Calculated properties

Na3Tl(TeO3)2 in P-3 by r2SCAN => hole effective mass m_h* in the (001) plane 3.3 mₑ, c-axis hole effective mass 2.5 mₑ
Mg8InGa2 in C2/m by r2SCAN => 44 component of the elastic stiffness tensor in Voigt notation 21.5 GPa, 55 component of the elastic stiffness tensor in Voigt notation 13.1 GPa, 66 component of the elastic stiffness tensor in Voigt notation 20.3 GPa, 15 component of the elastic stiffness tensor in Voigt notation -6.1 GPa, 25 component of the elastic stiffness tensor in Voigt notation 4.4 GPa, 35 component of the elastic stiffness tensor in Voigt notation -2.8 GPa
BiMnIn2Se6 in C2/c by r2SCAN+rVV10 => N(E_F) including spin-orbit coupling 0.14 per eV per atom
Pd3Zn4 in Immm by r2SCAN => n(Pd 4d) per atom summed over filled states 9.6, normalized first moment of the occupied Pd 4d projected density of states about E_F -3.31 eV, n(Zn 3d) per atom summed over filled states 10, normalized first moment of the occupied Zn 3d projected density of states about E_F -7.55 eV
Zr2Be2Cd in Cmmm by r2SCAN => mean Bader charge on zirconium atoms 1.24 e, mean Bader charge on cadmium atoms -1.23 e
Pd2Pt3Cu in C2/c by r2SCAN => ε_2^inter(3 eV) 10, ε_2^inter(5 eV) 4.4
Ti3CuAl3Ge2 in P-62m by r2SCAN => shear modulus 72.3 GPa, Young's modulus of elasticity 183 GPa, Poisson's ratio (μ) 0.27, density 5.27 g/cm3, B 131 GPa, universal anisotropy index A^U 0.21
LaNiPdSnSb in P4/nmm by r2SCAN => shear modulus 40.9 GPa, Young's modulus of elasticity 108 GPa, Poisson's ratio (μ) 0.33, density 8.52 g/cm3, B 103 GPa, universal anisotropy index A^U 0.22
Ni2TaIn in P4/mmm by r2SCAN => ρλ along the worst axis 15.0 ×10⁻¹⁶ Ω m²
Ag2As2O7 in C2/m by r2SCAN => electron effective mass m* 1.30 mₑ
CrNi5Rh6 in Cmmm by r2SCAN => formation energy -0.01 eV/atom
Sr2GaAlSe5 in Cmc21 by r2SCAN+rVV10 => formation energy -1.51 eV/atom
Ba2RuIrO6 in R-3m by r2SCAN => electron effective mass m* 7.10 mₑ
BaAs in C2/m by r2SCAN+rVV10 => distance between nearest arsenic atoms 2.49 Å, first-neighbor distance r(Ba–As) 3.26 Å
Ba6Ag5Sn in Immm by r2SCAN => volume-normalised absorption cross-section of a small spherical particle in water over 400–700 nm 23 μm²/μm³, volume-normalised absorption cross-section of a small spherical particle in water over 700–1350 nm 11 μm²/μm³
AcRhH6 in R-3m by r2SCAN => bulk modulus divided by modulus of rigidity 1.55, longitudinal speed of sound 4.18 km s⁻¹, transverse sound velocity 2.46 km s⁻¹, average acoustic velocity 2.73 km s⁻¹, θ_D 376 K, κ_L,min 1.1 W/mK
K2TaH7 in C2/c by r2SCAN => n(K 3p) per atom summed over filled states 6.0, potassium 3p band centre (filled states only, valence band top at zero) -12.69 eV, n(Ta 5d) per atom summed over filled states 3.9, tantalum 5d band centre (filled states only, valence band top at zero) -1.73 eV, n(H 1s) per atom summed over filled states 1.3, hydrogen 1s band centre (filled states only, valence band top at zero) -1.93 eV
C16H32N8O4PtS4 in P-1 by r2SCAN+rVV10 => E_above_hull 168 meV per atom, atomisation energy per atom 4.35 eV/atom, density 1.96 g/cm3, formation energy with SOC -0.249 eV/atom
VWMo2 in P4/mmm by r2SCAN => L* 80, CIELAB red-green coordinate a* 1, CIELAB yellow-blue coordinate b* 1, metric chroma C*_ab 2
ScPd5Al2 in I4/mmm by r2SCAN => EFG V_zz (Sc) -0.68 ×10²¹ V/m², EFG asymmetry (Sc) 0.00, abs(C_Q) for Sc 3.63 MHz, highest pure quadrupole resonance frequency of scandium 0.777 MHz, EFG V_zz (Al) -0.76 ×10²¹ V/m², EFG asymmetry (Al) 0.00
CsAgCeBr6 in P-31c by r2SCAN+rVV10 => first-neighbor distance r(Ce–Br) 2.79 Å, first-neighbor distance r(Ag–Br) 2.84 Å, first-neighbor distance r(Cs–Br) 3.56 Å
HfCrFeAl in F-43m by r2SCAN => onset of opposite-spin states below the top of the valence band 0.51 eV, energy separation between the spin-up and spin-down conduction band minima 0.06 eV
YScAuZn in F-43m by r2SCAN => average Bader volume of Y 15.5 Å3, average Bader volume of Sc 12.4 Å3, average Bader volume of Au 32.1 Å3, average Bader volume of Zn 23.8 Å3
YTa6Sn6 in P6/mmm by r2SCAN => N(E_F) including spin-orbit coupling 0.16 per eV per atom